First-principles data

With rev-vdW-DF2, we obtain for Al(C2H5)F2/NiAl(110) with mixed Al/Ni termination a minimum adsorbate–surface Al–Ni distance of 2.37 Å, a shortest bond from adsorbate Al to surface Al of 2.89 Å, a minimum adsorbate–surface F–Al distance of 1.91 Å, an Al-C bond length of the adsorbed species of 1.96 Å, a d(C–C) in the adsorbate of 1.54 Å and an Al-F bond length of the adsorbed species of 1.83 Å. With r2SCAN, we obtain for oxygen vacancy in TaN(001)/amorphous HfO2/TaN(001) capacitor stack with 4.8 nm⁻² of additional oxygen (in a-HfO2, 7.9 Å from the outermost atomic plane of the electrode at interface 1, coordinated by 4 Hf, 8.0×10¹³ cm⁻²) (remark: one site in one model; only metastable here) a defect charge state with E_F aligned to the electrode Fermi level of 0.00 e, a Bader electron transfer from the defect to the electrode of -0.01 and a shortest distance across the vacancy, Hf-Hf of 3.17 Å. Calculations on Ti on Si's site in diamond cubic Si (Fd-3m) (charge -1, spin 1/2, about D2d symmetry, nucleus: Si with 4 Si at 2.33 to 2.36 Å, 3.89 Å from the atom with the most spin, mean of 8 alike) with r²SCAN on HSE06 geometries (remark: sensitive to the k-mesh) yield a spin-up minus spin-down electron count in the atom's Voronoi cell of 0.008 electrons. Calculations on the transition state for formation of In(SiH3)F2 and HF from InF3 and SiH4 by homogeneous vapor-phase silylation (singlet PES) with ωB97X-D3(BJ) yield a H-F distance (forming bond) of 1.25 Å and a Mayer bond index for the forming H-F bond of 0.35. With r²SCAN+rVV10, we obtain for an isolated nickel adatom on Ru(0001) at full hydrogen coverage of the fcc hollows (remark: this method missed its lab check on barriers) a minimum activation energy for surface diffusion by hopping of 0.398 eV. Calculations on the gas-phase reaction MoO2(acac)2 + NH3 → MoO2(NH2)(acac) + Hacac (acac: acetylacetonato) with ωB97M-V (remark: not checked against measurements; the saddle lies below the separated products; the barrier from the reactants' complex may be much higher) yield an apparent enthalpy barrier of the single step at 298 K, relative to infinitely separated reactants of 22.5 kJ/mol, a Δ‡G (one step, 298 K, 1 bar, from separated reactants) of 72 kJ/mol, a Δ‡G (one step, 500 K, 1 bar, from separated reactants) of 105 kJ/mol, a Δ‡G (one step, 700 K, 1 bar, from separated reactants) of 138 kJ/mol and an activation entropy ΔS‡ at 298 K and 1 bar, elementary step, referenced to the isolated reactants of -165 J/(mol K). Calculations on a P vacancy defect (VP) in zincblende gallium phosphide (#216) (charge 0, spin 1/2, about Cs symmetry, nucleus: Ga with 3 P at 2.39 to 2.49 Å, 3.59 Å from the atom with the most spin) with r²SCAN on HSE06 geometries (remark: this charge is never the stable one; rough, as it's sensitive to the k-mesh; the isotropic part lacks core polarization; in a test radical the isotropic part was over 25% off the all-electron value) yield a gallium-69 contact hyperfine constant of 282 MHz and a b(⁶⁹Ga) (axial hf term, A∥ = a + 2b) of 14.7 MHz. With ωB97M-V//ωB97X-D3(BJ), we obtain for gaseous RhH2F⁺ (quartet, rearranged, cation of: fluorodihydridorhodium) (remark: a ground state's spin is unsure) a ΔE_el(quartet → doublet) of 0.08 eV. Calculations on the second transition state in the aqueous cleavage of the Si-O bond of Si(OH)3-OH by HF with H3O⁺ (3 further explicit waters, etchant at 1 mol/L, its parts already together, associative path; at this point: Si-O breaks) with ωB97M-V/SMD//B3LYP-D4 yield a WBI of the Si–O bond to the leaving group of 0.23, an intrinsic atomic orbital (IAO) charge on the Si center of 1.96 e and an intrinsic atomic orbital (IAO) charge of the departing oxygen of -0.73 e. With r2SCAN, we obtain for ZrNiSi (#62) (at the r2SCAN equilibrium geometry, lattice constants ordered b < a < c) a Sharvin conductance per unit area through the (001) plane of 0.0828 ×10¹⁵ S/m², a Sharvin conductance per unit area through the (100) plane of 0.0635 ×10¹⁵ S/m², a Sharvin conductance per unit area through the (010) plane of 0.0926 ×10¹⁵ S/m², a Sharvin conductance per unit area through the (110) plane of 0.0881 ×10¹⁵ S/m², a Sharvin conductance per unit area through the (101) plane of 0.0773 ×10¹⁵ S/m² and a Sharvin conductance per unit area through the (011) plane of 0.0915 ×10¹⁵ S/m². With r2SCAN, we obtain for interstitial F in amorphous Ga-Zn oxide (Ga:Zn = 5:1) (charge -1, as a fluoride ion, with F bonded to Ga at 1.87 Å) (remark: a learned potential made the glass) a highest harmonic LVM wavenumber of the defect in a rigid host of 461 cm⁻¹ and a Bader partial charge on that fluorine of -0.81 e. With ωB97M-V without VV10//ωB97X-D3(BJ), we obtain for gaseous Hf(CH2tBu)Cl3 (name: trichloro(neopentyl)hafnium) (remark: not checked against measurements) a static electronic polarizability (α_xx + α_yy + α_zz)/3 of 21.2 Å³. Calculations on the unimolecular gas-phase decomposition of IrCl(OH) to IrCl + OH with ωB97M-V//ωB97X-D3(BJ) (remark: not checked against measurements) yield an energy required to break the bond at T = 0 K of 3.77 eV. With r²SCAN+rVV10, we obtain for CH3 adsorbed on Si0.5Ge0.5(100)-(2×1), with one H on each dimer atom (coverage 0.82 per nm², intact) (remark: not checked against measurements; one random arrangement of the alloy; at best metastable, as a reacted form is lower in r2SCAN+rVV10; a bond of the surface opens) an E_ad (negative values indicate attraction to the surface) of -1.21 eV. With r²SCAN+rVV10 on rev-vdW-DF2 geometries, we obtain for an ordered monolayer of the thiol C12H26S (R-SH → RS* + H*, R = dodecyl, H* on a surface anion) on adsorbate-free AlN(10-10) (molecular coverage 3.24 nm⁻², 1 per periodic cell) (remark: this kind of calculation missed its lab check; such changes were mostly too negative) a Φ_coated − Φ_uncoated (step in E_vac at zero band bending) of -0.86 eV. With LAK on r²SCAN geometries, we obtain for an O atom (bonded to 1 Ga and 2 Zn at 1.84 to 1.94 Å) (the lower in coupling of 2 such) in amorphous In-Ga-Zn-O (In:Ga:Zn = 1:1:2) (quenched, defect-free, sample ID 6) (remark: such values missed their lab check; a learned potential made the glass; the sign means little, as η is near 1) a ¹⁷O quadrupolar coupling constant C_Q of 4.14 MHz.